First-principles data

Q: What does r2SCAN give for the (010) surface plane of La$_6$ZnIn$_5$ in Cmmm (16.4 Å thick film) (remark: doubtful: the cells may differ in a second way, such as a distortion that only some of them made, so their differences needn't come from the stated change)?
A: The N(E) within ~0.2 eV of E$_F$ is 0.583 states/eV per atom.

Task: estimate the r2SCAN result for SrNiSi$_3$ in I4mm.
Answer: N(E) within ~0.2 eV of E$_F$ 0.302 states/eV per atom

Q: What does r2SCAN give for the (110) surface plane of ScPtNiSn in F$\bar{4}$3m (9.0 Å thick film)?
A: The N(E) within ~0.2 eV of E$_F$ is 0.619 states/eV per atom.

Task: estimate the PBEsol result for the (11$\bar{2}$0) surface plane of RuIrPd in P3m1 (6.8 Å thick film).
Answer: N(E) within ~0.2 eV of E$_F$ 1.369 states/eV per atom

Q: What does PBEsol give for the (11-20) surface of α-CTa2 in P-3m1 (7.7 Å film)?
A: The N(E) within ~0.2 eV of E$_F$ is 0.638 states/eV per atom.

Task: estimate the r²SCAN+SOC result for the (10$\bar{1}$0) surface plane of AuCuSn$_2$ in P$\bar{3}$m1 (11.0 Å thick film).
Answer: N(E) within ~0.2 eV of E$_F$ 0.433 states/eV per atom

Q: What does HSE06 give for the (11$\bar{2}$0) surface plane of NiAg$_2$Cu$_4$ in R3m (4.0 Å thick film) (remark: doubtful)?
A: The N(E) within ~0.2 eV of E$_F$ is 0.205 states/eV per atom and the spin polarisation in the vicinity of the Fermi level is -6.31 %.

Task: estimate the BEEF-vdW result for LaRhGe in I41md.
Answer: N(E) within ~0.2 eV of E$_F$ 0.611 states/eV per atom

Q: What does r2SCAN give for the (100) surface plane of WMnNi$_2$ in I4/mmm (5.3 Å thick film)?
A: The N(E) within ~0.2 eV of E$_F$ is 0.686 states/eV per atom, the spin polarisation in the vicinity of the Fermi level is -23.39 % and the maximum local spin moment is 3.998 μB.

Task: estimate the PBEsol result for the (11$\bar{2}$0) surface plane of Sc$_4$PtAu$_2$Zn in R$\bar{3}$m (7.0 Å thick film).
Answer: N(E) within ~0.2 eV of E$_F$ 0.904 states/eV per atom

Task: estimate the PBEsol result for the (10$\bar{1}$0) surface plane of MoPd$_5$ in P$\bar{6}$2m (8.3 Å thick film).
Answer: N(E) within ~0.2 eV of E$_F$ 1.051 states/eV per atom

Task: estimate the r²SCAN+SOC result for the (110) surface plane of ScHfP$_2$ in I4$_1$/amd (3.7 Å thick film) (remark: doubtful).
Answer: N(E) within ~0.2 eV of E$_F$ 0.493 states/eV per atom